## YCr2SiP (I4mm)
HSE results
remark: not the ground state; doubtful; without LO-TO splitting
top optical phonon: 390 cm-1

## L12 VPt3, -3% uniaxial strain parallel to [001]
MEAM (force field) results
remark: without LO-TO splitting
top optical phonon: 400 cm-1

## monoclinic AlGaO3 (C2/m)
GGA-PBEsol results
bulk modulus: 181 GPa

## Mg4Cu4As3P (I4mm)
PET-OMAD-S (machine-learned potential) results
remark: without LO-TO splitting
top optical phonon: 297 cm-1